Computed values

[MACE-MPA-0+D3(BJ) (machine-learned potential)] monoclinic RbSc5Te8 [C2/m, #12], +2% uniaxial strain along [100]: strain energy per atom = 1.722 meV atom⁻¹, σ (uniaxial, tension positive) = 0.906 GPa